Calculated properties

1. glassy InGaZnO4, Zn atom (neighbours O at 1.90, 1.97, 1.97 and 2.02 Å; nearest metal Ga at 2.97 Å), pristine, quenched model 6: DFT-r2SCAN (remark: not checked against measurements; a learned potential made the glass) Zn 1s binding energy shift without final-state effects, relative to the Zn average in the defect-free film -0.49 eV
2. an O vacancy with added 2 H near the interface of amorphous Al2O3 on amorphous InGa3Zn2O8, 0.3 Å into the amorphous InGa3Zn2O8 from interface 1: DFT-r2SCAN (remark: one site in one model; the passivant doesn't stay bonded at the defect; its depth differs with its charge; this method missed its lab check) r(O-H) at charge +4 0.971 Å, harmonic O–H stretching wavenumber in charge state +4 3590 cm⁻¹, anharmonic O-H stretch LVM frequency, charge state +4 3352 cm⁻¹, harmonic ν̃(O–D) for defect charge +4 2613 cm⁻¹, anharmonic O-D stretch wavenumber at charge state +4 2488 cm⁻¹
3. amorphous In2O3, In atom (bonded to 5 O; 3.96 Å from the defect) (the higher in shift of 2 such) at an O vacancy (charge 0; the missing O was bonded to 3 In; nearest metals In at 1.9 Å, In at 2.4 Å, In at 3.1 Å, In at 3.7 Å and In at 3.8 Å): DFT-r2SCAN (remark: not checked against measurements; a learned potential made the glass; the structure isn't a minimum in HSE06; it may ionize in a larger cell; includes a lasting rearrangement of the glass; with the core hole its sign may differ) In 1s binding energy shift without final-state effects, relative to the In average in the defect-free film 0.33 eV, initial-state In 1s core-level binding energy shift relative to the same atom in the defect-free structure 0.08 eV
4. gas-phase MnCl(CO)2 fragmenting into Mn(CO)2 and atomic chlorine: ωB97M-V//ωB97X-D3(BJ) (remark: not checked against measurements) D_0 4.52 eV
5. inward transport of atomic oxygen at the silicon-terminated (112) facet of MoSi2 in its tetragonal form, θ_O = 4.8 nm⁻² (4 atoms/cell), least-bound adatom, IS: lowest on-surface minimum, FS: lowest subsurface minimum at depth ≤ 2.15 Å, rest of the adlayer still adsorbed: rev-vdW-DF2 + harmonic transition-state theory (remark: not checked against measurements; a lower route may have been missed) rate constant at 200 °C expressed as log₁₀(k/s⁻¹) -13.9, rate constant at 300 °C expressed as log₁₀(k/s⁻¹) -9.2, rate constant at 400 °C expressed as log₁₀(k/s⁻¹) -5.9
6. O-terminated TiN(111) (1 ML of O on the sites of the next N layer, with H on one third of the O atoms), C atom (in C5H9N2, which has no bond to the surface; bonded to 3 H and N; one of 2 alike) of reacted 1,3-dimethylimidazol-2-ylidene (turned into C5H9N2 (with H from the slab, with no bond to the surface)), surface coverage 1.08 nm⁻²: r2SCAN+rVV10 (remark: an idealized termination; other products may be lower) d(C–H) 1.09 Å, d(C–N) 1.45 Å, height above the topmost non-hydrogen atom of the adsorbate-free surface 2.5 Å
7. Si-terminated C49-TiSi2(021) slab (cell edges a < c < b) with adsorbed SiI3OCH(CH3)2: detailed balance with unit sticking on optB88-vdW//rev-vdW-DF2 (remark: the same calculation in rev-vdW-DF2 missed its lab check on binding energies) log10 of the rate constant for desorption in s⁻¹ at 200 °C 8.8, log10 of the rate constant for desorption in s⁻¹ at 300 °C 10.3, log10 of the rate constant for desorption in s⁻¹ at 400 °C 11.4
8. N-terminated ε-TaN(10-11) with one Ta atom 0.9 Å below the surface replaced by B, structural relaxation displaces boron from the site: RPBE on rescaled rev-vdW-DF2 geometries (remark: the same calculation in rev-vdW-DF2 missed its lab check on pure metals) ΔE for host + BH3(g) → host with B in place of one Ta + 3/2 H2(g) + Ta(s) 1.03 eV, E_seg (vs. equivalent site 3.3 Å deep, negative when this site is preferred) -1.66 eV
9. amorphous HfO2 surface bearing 6.7 OH groups per nm², tetrakis(dimethylamido)hafnium adsorbed on a full inhibitor layer of hexanethiol (bound by HexSH + OH* → C6H13S* + H2O; 4.2 per nm²), lateral cell area: 1.19 nm²: transition-state theory on HSE06-D3(BJ)//r2SCAN+rVV10 (remark: not checked against measurements; one patch of a glass that a learned potential made; with estimated vibrations) common logarithm of k_des in s⁻¹ for the molecularly adsorbed species leaving intact at 150 °C 11.7
10. CH2 adsorbed on Ir(111) with a precoverage of 7.8 CO nm⁻², simulation cell of 1.03 nm² in the surface plane: optB88-vdW//rev-vdW-DF2 (remark: the same calculation in rev-vdW-DF2 missed its lab check on clean surfaces; the layer rearranges into a higher form than its reference, and a lower one may exist; an adsorbed state may be short-lived) ΔE_ads relative to the clean surface (positive = weaker adsorption) 0.41 eV
11. gas-phase reaction Sc(Me-amd)Cp2 → Sc(CH3NC(CH2)NCH3)Cp + CpH, Me-amd: N,N'-dimethylacetamidinate: PBE0-D3(BJ) (remark: the same calculation in ωB97M-V missed its lab check on main-group barriers; the saddle lies below the separated products) enthalpy barrier at 298 K for one step 215.2 kJ mol⁻¹, activation entropy of an individual reaction step at 298 K and 1 bar -48 J/(mol K)
12. Cu2O(100) model of the Cu native oxide, with 5.6 bridging OH sites per nm², reaction O-H* + MoCl5 → O-MoCl4* + HCl at a full inhibitor layer of butylphosphonic acid (bound by BuPO3H2 + OH* → PC4H10O3* + H2O; 5.6 per nm²), less one molecule per cell,, lateral cell area: 1.43 nm²: HSE06-D3(BJ)//r2SCAN+rVV10 (remark: not checked against measurements; a higher saddle may lie on the way; a surface atom is drawn up, over an unknown barrier; an unconfirmed saddle; its electronic state is in doubt; the adsorbed precursor is ionized, so this holds only at about one per cell; the reference layer relaxed to a lower form) Ea from the adsorbed state 0.81 eV
13. the aqueous cleavage of the In-N bond of [In(OH)3-NH2]⁻ (a cluster model of InN in an alkali) by HF with H3O⁺, 3 further explicit waters, etchant at 1 mol/L, its parts already together, a path on which the metal first binds the new group: r2SCAN-D4/SMD//B3LYP-D4 (remark: this method missed its lab check; the metal has fewer neighbors than in many solids, so may react far more easily than its film; the metal may hold too few waters; ωB97M-V's barriers on metals are below measured ones) effective activation Gibbs energy at 25 °C (maximum rise above the lowest preceding minimum, reactants included) 48.9 kJ mol⁻¹, log10(k_Eyring/s⁻¹) per bond at 25 °C with 1 mol/L pre-associated etchant 4.2
14. diamond-cubic germanium (Fd-3m), Zn diffusing interstitially, path: the lowest for long-range travel, charge +2: DFT-r2SCAN (remark: this method missed its lab check) lowest principal component of the activation elastic dipole tensor, transition state minus the orientation average of the ground state (positive if the crystal expands) 1.0 eV, intermediate principal component of the activation elastic dipole, saddle point minus orientation-averaged ground state (positive if it expands the crystal) 2.2 eV, maximum eigenvalue of the elastic dipole difference P_saddle − ⟨Pgs⟩, with ⟨ ⟩ the average over orientations (positive = expansive) 2.2 eV
15. glassy Ga2O3, O atom (bonded to 3 Ga; 3.52 Å from the defect) at an O vacancy (charge +2; the missing O was bonded to 3 Ga; nearest metals Ga at 2.1 Å, Ga at 2.4 Å, Ga at 3.0 Å, Ga at 3.2 Å and Ga at 3.5 Å): DFT-r2SCAN (remark: not checked against measurements; a learned potential made the glass; the structure isn't a minimum in HSE06; includes a lasting rearrangement of the glass; without the cell's charged background, about 0.2 eV higher per unit of positive charge; with the core hole its sign may differ) O 1s binding energy shift without final-state effects, relative to the O average in the defect-free film 0.66 eV, initial-state O 1s core-level binding energy shift relative to the same atom in the defect-free structure 0.06 eV
16. Co/Si-terminated CoSi(100) with one Si atom 4.4 Å below the surface replaced by O, structural relaxation displaces oxygen from the site: RPBE on rescaled rev-vdW-DF2 geometries (remark: the same calculation in rev-vdW-DF2 missed its lab check on pure metals; the clean slab may be magnetic) substitutional formation energy E_f (μ_O from gaseous H2O minus H2, μ_Si from bulk solid Si) 4.27 eV